Computed values

formula & case & method & remark & shortest adsorbate-to-substrate O–Mo bond distance [Å] & adsorbate C–H bond length [Å] & d(C–C) in the adsorbate [Å] & adsorbate C–O bond length [Å] \\
\hline
CH3CH2O adsorbed on Mo(110) precovered with 2.3 acac per nm² & 1.75 nm² cell, acac: acetylacetonate & rev-vdW-DF2 & the layer has a lower arrangement that the search missed & 2.11 & 1.10 & 1.51 & 1.45 \\